Task: estimate the r²SCAN result for Sr2CaGeO (space group P4/mmm) (remark: doubtful: the cell and its end members may not have kept one structure).
Answer: mixing energy relative to Ca3GeO and Sr3GeO in the Pm-3m structure 22.91 meV per atom